| crystal | symmetry | case | method | remark | result |
|---|---|---|---|---|---|
| 4H-SiC | P63mc | C on Si's site next to Mg on Si's site, 4H polytype, charge -1, spin 1/2, on the quasi-cubic site of Si and the quasi-cubic site of Si, about C1 symmetry, nucleus: C with 3 Si at 1.82 to 1.83 Å and 1 Mg at 2.08 Å, 3.42 Å from the atom with the most spin | HSE06 | rough, as it's sensitive to the k-mesh | isotropic ¹³C hyperfine coupling constant 5.26 MHz; axial component b of the carbon-13 hyperfine tensor (A∥ = a + 2b) 2.95 MHz |
| diamond (carbon) | - | beryllium–vacancy pair (Be_C–Va_C), charge +1, spin 1/2, about Cs symmetry, nucleus: C with 4 C at 1.52 to 1.56 Å, 3.99 Å from the atom with the most spin, mean of 4 alike | PBEsol on HSE06 geometries | may not be the lowest state of this charge | isotropic ¹³C hyperfine coupling constant 10.5 MHz; axial component b of the carbon-13 hyperfine tensor (A∥ = a + 2b) 2.05 MHz; N↑ − N↓ in the atom's Voronoi cell 0.017 electrons |
| hafnium oxide | Pca21 | carbon–zirconium complex (C_O–Zr_Hf), charge -1, spin 1/2, on the O site with 4 Hf at a mean 2.18 Å, about C1 symmetry, nucleus: C with 3 Hf at 2.13 to 2.22 Å and 1 Zr at 2.19 Å, part of the defect and with the most spin | DD-PBE0 on HSE06 geometries | this charge is never the stable one; the electron may be partly the host's own | isotropic ¹³C hyperfine coupling constant 28.0 MHz; axial component b of the carbon-13 hyperfine tensor (A∥ = a + 2b) 58.2 MHz; N↑ − N↓ in the atom's Voronoi cell 0.663 electrons |
| cubic boron nitride | - | carbon–carbon complex (C_B–C_B), charge -1, spin 1/2, about C1 symmetry, nucleus: C with 1 C at 1.45 Å and 3 N at 1.47 to 1.49 Å, part of the defect, 1.45 Å from the atom with the most spin | r2SCAN on HSE06 geometries | this charge is never the stable one; in a test radical the isotropic part was over 25% off the all-electron value | isotropic ¹³C hyperfine coupling constant -20.4 MHz; axial component b of the carbon-13 hyperfine tensor (A∥ = a + 2b) -3.29 MHz |